DFT results

compound, symmetry, method, result
CsSbO2, C2/c, HSE06, computed band-gap energy 3.42 eV
Bi2FeGaO6, R3, HSE06, computed min. direct gap 3.57 eV; ρ 8.54 g/cm^3; E_hull (compound itself excluded from the hull) 58 meV atom⁻¹